{"compound": "single molybdenum adatom on Ta(110) whose surface layer is a quarter Cr", "method": "DFT (PBEsol)", "remark": "the added element's arrangement is assumed", "nearest-neighbor Ta distance at the saddle point of the minimum-barrier hop [Å]": 2.37, "height h at the TS of the most favorable hop, above the top atom of the clean surface [Å]": 1.78, "QTAIM (Bader) charge at the saddle point of the lowest-barrier hop [e]": -0.33, "unsigned Hirshfeld spin moment of the adatom in the transition state for the easiest hop [μB]": 0.23}